LuAgF4 (Cm)
functional: HSE
theoretical energy gap: 4.46 eV

K2Pb2Se3 (I213)
functional: HSE
theoretical energy gap: 1.63 eV

Rb2TlLu(PO4)2 (P-3m1)
functional: HSE
theoretical energy gap: 5.42 eV

KTiS2 (R-3m)
functional: r2SCAN+rVV10
theoretical energy gap: 0.00 eV

beta-NaSn
functional: HSE
theoretical energy gap: 0.72 eV

Rb5GaSe4 (Cmc21), non-spin-polarized
functional: GGA-PBE
theoretical energy gap: 1.70 eV

KCrF3 (I4/mcm)
functional: r²SCAN
theoretical energy gap: 1.46 eV

sodium hexafluorozirconate(IV) (P312)
functional: r2SCAN0
theoretical energy gap: 10.49 eV